First-principles data

Formula; Space group; System; Theory; Minimum optical phonon frequency ω_min at the Γ point (imaginary modes negative) [cm-1]
D022 TaAl3; I4/mmm; -1.5% biaxial strain in the (100) plane; PET-OMat-S (machine-learned potential); 173.9